Computed values

crystal	case	theory	remark	energy difference ΔE with respect to the polar phase [meV per 5-atom cell]
single-layer Ga2S3 with an α-In2Se3-type structure	at -4% biaxial strain, in a form that is polar, but stacked as AbBaC, on the polar form's lattice	r2SCAN+rVV10	not checked against measurements	11.73